At the r²SCAN+rVV10 level, HfSiO4 (101) with an YF3 (010) overlayer shows a work of separation W_sep of 0.973 J/m², a shortest nearest-neighbor distance across the interface of 2.15 Å and an interfacial dipole of 0.123 eV.
According to r²SCAN+rVV10, Pnma BeAl2O4(101) on Cm ScAl3N4(010) [wurtzite (11-20)] has a work of separation W_sep of 1.91 J/m², a shortest nearest-neighbor distance across the interface of 1.62 Å and an interfacial dipole of 0.622 eV.
At the r²SCAN+rVV10 level, RbHoSe2 (10-14) with a NaBr (110) overlayer, fit 3 shows a work of separation W_sep of 0.470 J/m², a shortest nearest-neighbor distance across the interface of 2.93 Å and an interfacial dipole of 0.0481 eV.
According to r²SCAN+rVV10, GaSb (110) with a Co2Si (001) overlayer (remark: this method failed a lab check: work of separation) has a work of separation W_sep of 2.29 J/m².
At the r²SCAN+rVV10 level, Ge2ON2 (110) with a CaF2 (110) overlayer shows a work of separation W_sep of 1.24 J/m², a shortest nearest-neighbor distance across the interface of 1.78 Å and an interfacial dipole of -2.02 eV.
At the r²SCAN+rVV10 level, BaZrO3 (100) with an Ir (100) overlayer, fit 2 (remark: this method failed a lab check: work of separation) shows a work of separation W_sep of 1.91 J/m².
At the r²SCAN+rVV10 level, cubic ZnS (110) with a ThRh3 (100) overlayer (remark: this method failed a lab check: work of separation) shows a work of separation W_sep of 2.49 J/m².
At the r²SCAN+rVV10 level, AlNbO4 (001) with a PdSe (001) overlayer shows a work of separation W_sep of 0.453 J/m², a shortest nearest-neighbor distance across the interface of 2.23 Å and an interfacial dipole of 1.03 eV.
At the r²SCAN+rVV10 level, Ga2AsP (100) [zincblende (110)] with a CuGaS2 (101) overlayer shows a work of separation W_sep of 0.761 J/m², a shortest nearest-neighbor distance across the interface of 2.15 Å and an interfacial dipole of 0.365 eV.
At the r²SCAN+rVV10 level, InGaAs2 (112) [zincblende (110)] with a LiF (100) overlayer shows a work of separation W_sep of 0.188 J/m², a shortest nearest-neighbor distance across the interface of 2.48 Å and an interfacial dipole of -1.10 eV.
According to r²SCAN+rVV10, P63/mmc BN(0001) on Cmce Bi2TeO6(111) has a work of separation W_sep of 0.322 J/m², a shortest nearest-neighbor distance across the interface of 1.63 Å and an interfacial dipole of 0.667 eV.
At the r²SCAN+rVV10 level, C2/c Ba2ZnO3(001) on R3m InGaZnO4(11-20) shows a work of separation W_sep of 1.44 J/m², a shortest nearest-neighbor distance across the interface of 1.88 Å and an interfacial dipole of -1.16 eV.
At the r²SCAN+rVV10 level, Sb2Se3 (100) with a CaSe (100) overlayer shows a work of separation W_sep of 0.261 J/m², a shortest nearest-neighbor distance across the interface of 3.13 Å and an interfacial dipole of -0.127 eV.
At the r²SCAN+rVV10 level, HfSe3 (001) with a MgBr2 (0001) overlayer shows a work of separation W_sep of 0.220 J/m², a shortest nearest-neighbor distance across the interface of 3.66 Å and an interfacial dipole of -0.0285 eV.
According to r²SCAN+rVV10, I4/mmm Bi2O2Se(103) on F-43m CdS(110) has a work of separation W_sep of 0.750 J/m², a shortest nearest-neighbor distance across the interface of 2.24 Å and an interfacial dipole of -0.512 eV.
According to r²SCAN+rVV10, Pm-3m Ba3SnO(110) on P63/mmc V2AlC(0001), fit 2 has a work of separation W_sep of 1.33 J/m², a shortest nearest-neighbor distance across the interface of 2.69 Å and a Φ(film) − Φ(substrate) of -3.09 eV.
At the r²SCAN+rVV10 level, Ti2Se (100) with a TiC (100) overlayer shows a work of separation W_sep of 2.37 J/m², a shortest nearest-neighbor distance across the interface of 2.05 Å and a Φ(film) − Φ(substrate) of 0.714 eV.
According to r²SCAN+rVV10, ferroelectric orthorhombic ZrO2 (100) with a BaTe (100) overlayer has a work of separation W_sep of 0.787 J/m², a shortest nearest-neighbor distance across the interface of 2.81 Å and an interfacial dipole of -0.794 eV.
At the r²SCAN+rVV10 level, monoclinic ZrO2 (11-1) with a 1T'-MoTe2 (001) overlayer (remark: this method failed a lab check: work of separation) shows a work of separation W_sep of 0.479 J/m².
At the r²SCAN+rVV10 level, Fm-3m NaCl(100) on F-43m CuBr(100) shows a work of separation W_sep of 0.348 J/m², a shortest nearest-neighbor distance across the interface of 2.40 Å and an interfacial dipole of -1.27 eV.
According to r²SCAN+rVV10, Li2AgSb (110) with an AlAs (110) overlayer has a work of separation W_sep of 0.757 J/m², a shortest nearest-neighbor distance across the interface of 2.51 Å and an interfacial dipole of 0.435 eV.
At the r²SCAN+rVV10 level, PbTi3O7 (001) with a CdF2 (111) overlayer shows a work of separation W_sep of 1.26 J/m², a shortest nearest-neighbor distance across the interface of 1.99 Å and an interfacial dipole of -0.600 eV.
At the r²SCAN+rVV10 level, Na (110) with a Pt (111) overlayer, fit 2 shows a work of separation W_sep of 2.12 J/m², a shortest nearest-neighbor distance across the interface of 2.69 Å and a Φ(film) − Φ(substrate) of 2.91 eV.
At the r²SCAN+rVV10 level, P63/mmc Ti2AlN(10-10) on P42/mnm SnO2(101), fit 3 (remark: this method failed a lab check: work of separation) shows a work of separation W_sep of 2.68 J/m².